Calculations on the (21-30) surface of Sc3SiN2 in P63/mmc with r2SCAN yield a workfunction of 2.39 eV. With r2SCAN, we obtain for monoclinic ScNb2O6 in P21/c a formation energy from the elements of -3.12 eV per atom. Calculations on monoclinic AgAsO2 in P21 with AFQMC on the volume (with the RPA's size correction and r2SCAN's curve) yield an AFQMC equilibrium volume of 14.83 Å3/atom and a bulk modulus K calculated with AFQMC of 42.7 GPa. With HSE06, we obtain for triclinic Sr3Ga2O6 in P-1 a calculated minimum vertical gap between the valence and conduction bands of 4.36 eV. Calculations on monoclinic Li4Ni3V3Sb2O16 in Cm with r2SCAN+U (remark: the magnetic order is undecided) yield a magnetization M of 0.04 μB/atom. Calculations on monoclinic Ba2ScCl7 in P21 with r2SCAN+rVV10 yield a D_calc of 3.43 g/cm^3, a formation energy with respect to competing phases of 8 meV atom⁻¹ and a cohesive energy of 4.60 eV per atom. Calculations on monoclinic SrMo2TeO9 in P21 with HSE06 yield a calculated minimum vertical gap between the valence and conduction bands of 4.10 eV and a bandgap calculated with spin–orbit coupling (SOC) of 4.02 eV. Calculations on tetragonal K2NiO2 in I4/mmm with HSE06 yield a magnetization M of 0.00 μB/atom. Calculations on the (001) surface plane of tetragonal Sr2CuO2Se in P4/mmm with r2SCAN yield a workfunction of 5.44 eV. Calculations on B2 TiCo in Pm-3m with OFR2 yield a magnetization M of 0.45 μB/atom. Calculations on the (100) surface plane of orthorhombic NaPd5Si2 in Immm with r2SCAN yield a workfunction of 4.28 eV. With r2SCAN, we obtain for zircon-type NbBO4 a calculated derivative of the energy gap with respect to ln V of -6.40 eV, a hydrostatic pressure coefficient of E_g of 23.4 meV per GPa and a calculated dE_g^dir/d ln V of -6.05 eV. Calculations on hexagonal ErGaO3 with HSE06 (remark: 4f moments left out) yield a magnetization M of 0.00 μB/atom. Calculations on cubic CaIn3 in Pm-3m with r2SCAN yield a cell volume per atom of 25.7 Å3/atom. With r2SCAN+rVV10, we obtain for the (101) surface of AuInTe2 in I-42d a surface energy σ of 0.43 J m⁻². Calculations on HfV2O6 in Pbcn (double counting: following, bands: pbesol, kelvin: 600) with PBEsol+DMFT at 600 K, paramagnetic yield a DMFT band gap in the paramagnetic phase of 0.35 eV, a largest persistent on-site moment along one axis in the paramagnetic DMFT solution of 0.97 Bohr magnetons and a maximum DMFT instantaneous local moment √⟨m_z²⟩ of 1.55 Bohr magnetons.